{"formula": "BaLi3", "sg": "Fm-3m", "xc": "PET-OMAD-S (machine-learned potential)", "formation enthalpy [eV atom⁻¹]": 0.1}